Simulation summary

HSE06 run on beta-N₄Si₃ (space group P6₃/m, hexagonal), zinc interstitial, electrically neutral (remark: rough, as an atom is too loosely held to be harmonic) finished: harmonic zinc–nitrogen stretch constant for the 3 closest nitrogen atoms = 1.0 eV/Å², harmonic zinc–silicon stretch constant for the 3 closest silicon atoms = 2.6 eV/Å²